Computed values

Compound, System, Functional, Remark, Initial-state Zn 1s core-level shift (CLS) from the mean Zn binding energy in the defect-free film [eV], Initial-state ΔBE(Zn 1s) vs. the same atom without the defect [eV]
a-InGaZnO (In:Ga:Zn = 3:1:2), "Zn atom (bonded to 4 O; 3.45 Å from the defect) at an O vacancy (charge 0; the missing O was bonded to 2 In and 1 Ga; nearest metals In at 1.5 Å, In at 1.6 Å, Ga at 2.9 Å, Ga at 3.1 Å and In at 3.4 Å)", r²SCAN, not checked against measurements; a learned potential made the glass; it may ionize in a larger cell; includes a lasting rearrangement of the glass; with the core hole its sign may differ, -0.16, 0.00
amorphous In-Ga-Zn oxide (In:Ga:Zn = 1:1:2), "Zn atom (with a share of the trapped electrons; neighbours O at 1.96, 1.99 and 2.48 Å; nearest metal Zn at 2.40 Å; 1.63 Å from the defect) at an O vacancy (charge 0; the missing O was bonded to 1 In, 1 Ga and 2 Zn; nearest metals Zn at 1.6 Å, Zn at 1.7 Å, In at 2.1 Å, Ga at 2.9 Å and Ga at 3.7 Å)", r²SCAN, not checked against measurements; a learned potential made the glass; includes a lasting rearrangement of the glass; with the core hole its sign may differ, 1.02, 0.94
a-InGaZnO (In:Ga:Zn = 2:1:1), "Zn atom (bonded to 4 O; 3.34 Å from the defect) at an O vacancy holding two H (charge 0; as two H on metals; the missing O was bonded to 2 In and 2 Zn; nearest metals Zn at 2.0 Å, In at 2.1 Å, In at 2.2 Å, Zn at 2.5 Å and Zn at 3.4 Å)", r²SCAN, not checked against measurements; a learned potential made the glass; with the core hole its sign may differ, 0.38, 0.20
a-InGaZnO4 (cooling rate 3 K/ps), "Zn atom (bonded to 5 O; 3.21 Å from the defect) at an O vacancy (charge +2; the missing O was bonded to 2 Ga and 1 Zn; nearest metals Ga at 1.9 Å, Zn at 1.9 Å, Ga at 2.0 Å, Zn at 3.2 Å and Zn at 3.3 Å)", r²SCAN, "not checked against measurements; a learned potential made the glass; without the cell's charged background, about 0.2 eV higher per unit of positive charge; with the core hole its sign may differ", -0.33, -0.09
amorphous In-Zn-O with In:Zn = 1:1, "Zn atom (bonded to 4 O; 3.83 Å from the defect) at an O vacancy (charge 0; the missing O was bonded to 3 In and 1 Zn; nearest metals Zn at 1.9 Å, In at 2.1 Å, In at 2.2 Å, In at 2.7 Å and Zn at 3.3 Å)", r²SCAN, not checked against measurements; a learned potential made the glass; the structure isn't a minimum in HSE06; it may ionize in a larger cell; with the core hole its sign may differ, 0.01, 0.04
a-InGaZnO (In:Ga:Zn = 1:3:6), "Zn atom (bonded to 4 O; 2.41 Å from the defect) at an O vacancy holding two H (charge +2; as one H on metal and a hydroxyl; the missing O was bonded to 1 In, 1 Ga and 1 Zn; nearest metals Ga at 2.1 Å, Zn at 2.5 Å, In at 2.7 Å, Zn at 3.3 Å and Ga at 3.5 Å)", r²SCAN, "not checked against measurements; a learned potential made the glass; without the cell's charged background, about 0.2 eV higher per unit of positive charge; with the core hole its sign may differ", -0.41, 0.32
amorphous Ga-Zn oxide (Ga:Zn = 1:5), "Zn atom (bonded to 4 O; 3.30 Å from the defect) at an O vacancy holding one H (charge -1; as H on metal; the missing O was bonded to 2 Ga and 1 Zn; nearest metals Ga at 1.7 Å, Zn at 1.8 Å, Ga at 2.5 Å, Zn at 3.1 Å and Zn at 3.3 Å)", r²SCAN, "not checked against measurements; a learned potential made the glass; metals trap two of the electrons, and in HSE06 such forms are almost never as stable as charge +1; without the cell's charged background, about 0.2 eV higher per unit of positive charge; with the core hole its sign may differ", -0.33, 0.06
a-InGaZnO (In:Ga:Zn = 5:1:6), "Zn atom (bonded to 4 O; to 5 O without the defect; 2.34 Å from the defect) at an O vacancy (charge 0; the missing O was bonded to 2 In and 2 Zn; nearest metals Zn at 2.1 Å, In at 2.3 Å, Zn at 2.3 Å, In at 2.5 Å and Zn at 2.9 Å)", r²SCAN, not checked against measurements; a learned potential made the glass; it may ionize in a larger cell; with the core hole its sign may differ, 0.42, 0.71
a-InGaZnO (In:Ga:Zn = 1:1:4), "Zn atom (bonded to 5 O; 3.11 Å from the defect) at an O vacancy (charge +2; the missing O was bonded to 1 Ga and 3 Zn; nearest metals Zn at 2.2 Å, Zn at 2.4 Å, Ga at 2.4 Å, Zn at 2.6 Å and Ga at 3.1 Å)", r²SCAN, "not checked against measurements; a learned potential made the glass; without the cell's charged background, about 0.2 eV higher per unit of positive charge; with the core hole its sign may differ", -0.04, -0.35
a-InGaZnO (In:Ga:Zn = 3:1:1), "Zn atom (bonded to 4 O; 2.50 Å from the defect) at an O vacancy holding two H (charge 0; as two H on metals; the missing O was bonded to 3 In and 1 Ga; nearest metals Ga at 1.8 Å, In at 2.3 Å, In at 2.7 Å, In at 2.7 Å and In at 3.4 Å)", r²SCAN, not checked against measurements; a learned potential made the glass; with the core hole its sign may differ, 0.00, -0.12
a-InGaZnO (In:Ga:Zn = 1:3:2), "Zn atom (bonded to 5 O; 3.60 Å from the defect) at an O vacancy holding one H (charge -1; as H on metal; the missing O was bonded to 2 Ga and 1 Zn; nearest metals Zn at 1.2 Å, Ga at 1.8 Å, Ga at 2.2 Å, Zn at 3.1 Å and Zn at 3.6 Å)", r²SCAN, "not checked against measurements; a learned potential made the glass; metals trap two of the electrons, and in HSE06 such forms are almost never as stable as charge +1; includes a lasting rearrangement of the glass; without the cell's charged background, about 0.2 eV higher per unit of positive charge; with the core hole its sign may differ", 0.35, -0.02
a-InGaZnO (In:Ga:Zn = 2:1:2), "Zn atom (bonded to 4 O; 2.69 Å from the defect) at an O vacancy holding two H (charge +2; as one H on metal and a hydroxyl; the missing O was bonded to 2 In and 2 Zn; nearest metals In at 2.2 Å, In at 2.6 Å, Zn at 2.7 Å, Zn at 3.0 Å and In at 3.8 Å)", r²SCAN, "not checked against measurements; a learned potential made the glass; the structure isn't a minimum in HSE06; without the cell's charged background, about 0.2 eV higher per unit of positive charge; with the core hole its sign may differ", 0.51, 0.46